Calculated properties

With DFT (r2SCAN), we obtain for Mg$_{8}$Pd [I4/mmm, no. 139] a plasma frequency of 5.78 eV, a root-mean-square Fermi velocity of 9.53 ×10⁵ m/s, a ρ$_{0}$ × λ of 15.4 ×10⁻¹⁶ Ω m², a lowest plasma frequency ω$_{p}$ of 5.40 eV, a largest principal value of ω$_{p}$ of 5.96 eV and a product of bulk resistivity and mean free path (ρ$_{0λ}$) along the optimal axis of 15.1 ×10⁻¹⁶ Ω m². Calculations on La$_{2}$Pd$_{6}$Sn [P$\bar{3}$m1, no. 164] with DFT (r2SCAN) yield a plasma frequency of 3.51 eV, a root-mean-square Fermi velocity of 3.65 ×10⁵ m/s, a ρ$_{0}$ × λ of 17.7 ×10⁻¹⁶ Ω m², a lowest plasma frequency ω$_{p}$ of 2.87 eV, a largest principal value of ω$_{p}$ of 4.53 eV and a product of bulk resistivity and mean free path (ρ$_{0λ}$) along the optimal axis of 12.0 ×10⁻¹⁶ Ω m².